First-principles data

Formula & Symmetry & System & Functional & Result & observed \\
\hline
hexagonal CuBa$_{2}$LiP$_{2}$ & #187 & lithium-site cadmium (Cd$_{\mathrm{Li}}$), 1 in 4 & r2SCAN meta-GGA & a 4.317 Å; c lattice constant 9.160 Å; ⟨d$_{NN}$⟩ (dopant site, 3-fold coordination) 2.557 Å; relative variation of the volume per atom 1.177 % & - \\
Zr10Si7 & P-31m & As substituting for Si (6-fold site), 1 in 21 & r2SCAN meta-GGA & a 8.104 Å; c lattice constant 5.668 Å; ⟨d$_{NN}$⟩ (dopant site, 6-fold coordination) 2.609 Å; relative variation of the volume per atom 0.104 % & - \\
trigonal As2K2PbSn & P3m1, no. 156 & - & r2SCAN meta-GGA & a 4.214 Å; c lattice constant 12.67 Å & - \\
HfZrCu6 & Pmm2 & Au substituting for Cu (site 3 of 4), 1 in 24 & r2SCAN meta-GGA & a 4.442 Å; unit-cell parameter b 5.661 Å; c lattice constant 4.528 Å; ⟨d$_{NN}$⟩ (dopant site, 12-fold coordination) 2.769 Å; relative variation of the volume per atom 1.415 % & - \\
triclinic GaIn$_{2}$PAs$_{2}$ & #1 & phosphorus-site silicon (Si$_{\mathrm{P}}$), 1 in 6 & r2SCAN meta-GGA & a 5.881 Å; unit-cell parameter b 7.244 Å; c lattice constant 8.344 Å; ⟨d$_{NN}$⟩ (dopant site, 4-fold coordination) 2.516 Å; relative variation of the volume per atom 0.420 % & - \\
tetragonal CuZrHf$_{4}$ & #123 & zirconium-site titanium (Ti$_{\mathrm{Zr}}$), 1 in 4 & r2SCAN meta-GGA & a 3.141 Å; c lattice constant 12.35 Å; ⟨d$_{NN}$⟩ (dopant site, 12-fold coordination) 3.164 Å; relative variation of the volume per atom -1.135 % & - \\
ZnTe & P4/nmm & - & r2SCAN+rVV10 & a 4.242 Å; c lattice constant 6.124 Å; crystallographic density D$_{x}$ 5.815 g/cc; mean nearest-neighbor separation 2.694 Å; Te–neighbour distance averaged over the 4 closest atoms 2.694 Å & ZnTe (zincblende, F-43m): density = 5.639 g/cm³ \\
tetragonal Pt$_{2}$VSi$_{3}$ & #115 & - & r2SCAN meta-GGA & a 4.098 Å; c lattice constant 5.733 Å; crystallographic density D$_{x}$ 9.061 g/cc; mean nearest-neighbor separation 2.497 Å; Pt–neighbour distance averaged over the 8 closest atoms 2.501 Å & - \\